First-principles data

crystal  system  functional  remark  energy of dissociation at 0 K [eV]
gas-phase dissociation Co(MeCp)⁺ → Co + MeCp⁺  -  ωB97M-V//ωB97X-D3(BJ)  not checked against measurements; unsure, as CCSD(T) disagrees; a ground state's spin is unsure  4.37
C₂HF₅⁺ → F⁺ + CF₃CHF in the gas phase  parent molecule: pentafluoroethane  ωB97M-V//ωB97X-D3(BJ)  not checked against measurements  10.58
GaCl(OH)⁺ → Cl⁺ + Ga(OH) in the gas phase  -  ωB97M-V//ωB97X-D3(BJ)  not checked against measurements  7.10
YCl₂(NCO)⁺ → Cl⁺ + YCl(NCO) in the gas phase  -  ωB97M-V//ωB97X-D3(BJ)  not checked against measurements  8.00